First-principles data

Task: estimate the r²SCAN+U result for CrIn3F6 (100) in Pnnm, no. 58 (remark: perhaps lowered by a distortion).
Answer: surface energy 0.20 J/m²

Task: estimate the r²SCAN+rVV10 result for the (100) face of MgCr2S4 (magnesium thiochromite) in Fd-3m, no. 227.
Answer: surface energy 1.00 J/m²

Task: estimate the DFT-r2SCAN result for the (110) surface of C15 LaRh2 in Fd-3m.
Answer: surface energy 1.59 J/m²

Task: estimate the DFT-r2SCAN result for Cu6Sr2As5 (001) in I4/mmm, no. 139.
Answer: surface energy 0.70 J/m²

Q: What does r²SCAN+rVV10 give for SbB3O6 (20-1) in C2, no. 5?
A: The surface energy is 0.78 J/m².

Task: estimate the DFT-r2SCAN result for IrFe2 (021) in Cmcm, no. 63.
Answer: surface energy 2.53 J/m²

Q: What does DFT-r2SCAN give for Na3InZrSiO12P2 (010) in Cc, no. 9?
A: The surface energy is 1.18 J/m².

Task: estimate the r²SCAN+U result for Ni5O8 (11-23) in R-3m, no. 166.
Answer: surface energy 1.49 J/m²

Task: estimate the DFT-r2SCAN result for MoNb2Hf (112) in Immm, no. 71.
Answer: surface energy 2.23 J/m²

Task: estimate the DFT-r2SCAN result for L12 Fe3Ge (211).
Answer: surface energy 1.99 J/m²

Task: estimate the DFT-r2SCAN result for Sc6Te2Se (21-30) in P-62m, no. 189.
Answer: surface energy 1.04 J/m²

Task: estimate the DFT-r2SCAN result for the (110) surface of MgHgSi2As4 in I-4.
Answer: surface energy 0.63 J/m²

Task: estimate the DFT-r2SCAN result for the (121) surface of Ca2NbO4 in Pbam (remark: may be polar).
Answer: surface energy 1.02 J/m²

Q: What does DFT-r2SCAN give for OsHfGe (20-21) in P-62m, no. 189?
A: The surface energy is 2.01 J/m².

Q: What does r²SCAN+rVV10 give for In2SrI8 (001) in I422, no. 97?
A: The surface energy is 0.05 J/m².

Q: What does DFT-r2SCAN give for α-gallium oxide (10-17)?
A: The surface energy is 1.49 J/m².

Q: What does DFT-r2SCAN give for Mg2TeSe (101) in P-4m2, no. 115?
A: The surface energy is 0.52 J/m².

Q: What does DFT-r2SCAN give for Al2TiSi (112) in I4/mmm, no. 139?
A: The surface energy is 1.27 J/m².

Task: estimate the DFT-r2SCAN result for SnCu4P10 (10-17) in R3m, no. 160 (remark: perhaps lowered by a distortion).
Answer: surface energy 0.85 J/m²

Task: estimate the DFT-r2SCAN result for MoZrN2 (210) in P4/mmm, no. 123 (remark: perhaps lowered by a distortion).
Answer: surface energy 1.55 J/m²

Task: estimate the DFT-r2SCAN result for Ru2WMg (110) in Fm-3m, no. 225.
Answer: surface energy 2.64 J/m²

Task: estimate the DFT-r2SCAN result for SnAu2Sc2 (101) in P4/mbm, no. 127.
Answer: surface energy 1.26 J/m²

Task: estimate the DFT-r2SCAN result for Pt3Si (031) in Pnma, no. 62.
Answer: surface energy 1.63 J/m²

Task: estimate the DFT-r2SCAN result for CoTi5 (130) in Cmcm, no. 63 (non-spin-polarized).
Answer: surface energy 2.10 J/m²

Q: What does DFT-r2SCAN give for B33 NiHf (111) in Cmcm, no. 63 (non-spin-polarized)?
A: The surface energy is 1.97 J/m².

Task: estimate the DFT-r2SCAN result for Zn2Ag9K (110) in I41/amd, no. 141 (alt. termination).
Answer: surface energy 0.78 J/m²

Q: What does DFT-r2SCAN give for InPS4 (112) in I-4, no. 82?
A: The surface energy is 0.36 J/m².

Task: estimate the r²SCAN+rVV10 result for AsSe2 (20-3) in C2, no. 5.
Answer: surface energy 0.49 J/m²

Q: What does DFT-r2SCAN give for the (10-14) face of CuCrS2 (copper chromium disulfide) in R3m, no. 160 (remark: may be polar)?
A: The surface energy is 0.69 J/m².

Q: What does DFT-r2SCAN give for the (11-21) face of Li2S (lithium sulfide) in P63/mmc, no. 194 (remark: perhaps lowered by a distortion)?
A: The surface energy is 0.36 J/m².

Task: estimate the DFT-r2SCAN result for Ga2Mg2SrN4 (30-1) in Cm, no. 8 (remark: may be polar).
Answer: surface energy 1.30 J/m²

Task: estimate the DFT-r2SCAN result for Ti2PbO6 (20-1) in C2/m, no. 12.
Answer: surface energy 0.94 J/m²